With BEEF-vdW, we obtain for tetragonal CoCuAl2 in P4/mmm (fixed RuCuAl2 cell) a density of states within about 0.2 eV of the Fermi level of 0.344 states/eV per atom, a mean Fermi velocity of 6.455 10⁵ m/s, a spin polarisation near the Fermi level of -9.60 % and a largest spin moment on one atom of 0.749 μB. Calculations on cubic W3Pt in Pm-3n (fixed Nb3Pt cell) with DFT-r2SCAN yield a Poisson's ratio (Hill average) of 0.343, a longitudinal speed of sound in a polycrystal of 4.102 km/s, a transverse speed of sound in a polycrystal of 2.003 km/s and an elastic Debye temperature of 259.3 K.